1. AlInN₂ (R3̄m), point defect C_N, 1 in 14: r2SCAN theoretical widest band gap in the vicinity of the Fermi level 2.008 eV, theoretical E_LUMO − E_HOMO 0.000 eV [experiment: Al0.5In0.5N (alloy, wurtzite, P63mc): optical gap 2.56 eV (film, sputtered on sapphire, degenerate n-type 10^20-10^21 cm-3, Burstein-Moss shifted)]
2. 15R-silicon carbide, point defect P_Si (site 1 of 5), 1 in 20: PBEsol lattice constant a 3.078 Å, unit-cell parameter c 37.66 Å, ⟨d⟩ from the doped site to its 4 NNs 1.832 Å, atomic volume change ΔΩ/Ω0 -0.503 %
3. Hf₂N₄NbTi (P2/m), point defect Ta_Hf (site 2 of 2), 1 in 8: PBE D(E) averaged from about 0.4 eV below to about 0.4 eV above EF 0.385 states/eV per atom
4. MoNi (P4/mmm), (101) facet, 12.8 Å film: PBEsol vacuum work function 4.93 eV
5. Cu₂InO₄Sc (P3̄m1), (112̄0) facet, 8.1 Å film: HSE06 ionization potential (IP) 4.91 eV
6. D022 NbPd₃ (I4/mmm): PBEsol D(E) averaged from about 0.2 eV below to about 0.2 eV above EF 0.465 states/eV per atom, avg. Fermi velocity vF 4.595 10⁵ m/s
7. MoWTe4 (P-1): PBEsol0 theoretical widest band gap in the vicinity of the Fermi level 1.897 eV, theoretical E_LUMO − E_HOMO 1.897 eV
8. Bi₂GeTe₄ (R3̄m), atomically thin sheet, 1 layer: r²SCAN+rVV10 E_vac − E_CBM 4.17 eV